formula, system, theory, remark, electronic energy change from the separated reactants to transition state 3 (Ti-N bond dissociation) [kJ mol⁻¹]
the aqueous cleavage of the Ti-N bond of Ti(OH)3-NHTi(OH)3 (a cluster model of the oxidised surface of a nitride of Ti) by oxalic acid, "3 further explicit waters, etchant at 1 mol/L, a path on which the metal first binds the new group", ωB97M-V/SMD//B3LYP-D4, "this method missed its lab check; no saddle was found, so a constrained structure stands in for it; includes the metal's uptake of water; the metal may hold too few waters; forms with a further bridge, which can be much lower, were left out", -73.0